At the SevenNet-l3i5+D3(BJ) (machine-learned potential) level, Sr$_2$Na$_2$CS in P$\bar{6}$ shows an arithmetic mean of the Voigt and Reuss shear moduli of 25.97 GPa, a Hill-averaged Young's modulus of 65.57 GPa, a c$_{11}$ of 82.29 GPa, a c$_{12}$ of 31.07 GPa, a c$_{13}$ of 30.04 GPa and a c$_{33}$ of 68.74 GPa.